## amorphous In-Zn oxide (In:Zn = 5:1), In atom (with a share of the trapped electrons; neighbours O at 2.21, 2.26, 2.27 and 2.44 Å; nearest metal Zn at 2.73 Å; 2.05 Å from the defect) at an O vacancy (charge 0; the missing O was bonded to 2 In and 1 Zn; nearest metals Zn at 1.7 Å, In at 2.1 Å, In at 2.5 Å, Zn at 2.7 Å and In at 3.0 Å)
DFT-r2SCAN results
remark: not checked against measurements; a learned potential made the glass; it may ionize in a larger cell; with the core hole its sign may differ
initial-state ΔBE(In 1s) vs. the In mean in the defect-free film: 0.46 eV
In 1s binding energy shift in the initial-state approximation, relative to the same atom without the defect: 0.39 eV

## amorphous InGaZnO4 of low density (5.24 g/cm³), In atom (bonded to 6 O; 3.94 Å from the defect) at an O vacancy with one H 2.5 Å away (charge -1; as H on metal; the missing O was bonded to 1 In and 2 Zn; the metals nearest to the vacant site are Zn at 1.2 Å, In at 1.9 Å, Zn at 2.8 Å, Ga at 3.1 Å and Ga at 3.4 Å)
DFT-r2SCAN results
remark: not checked against measurements; a learned potential made the glass; metals trap two of the electrons, and in HSE06 such forms are almost never as stable as charge +1; without the cell's charged background, about 0.2 eV higher per unit of positive charge; with the core hole its sign may differ
initial-state ΔBE(In 1s) vs. the In mean in the defect-free film: -0.25 eV
In 1s binding energy shift in the initial-state approximation, relative to the same atom without the defect: -0.33 eV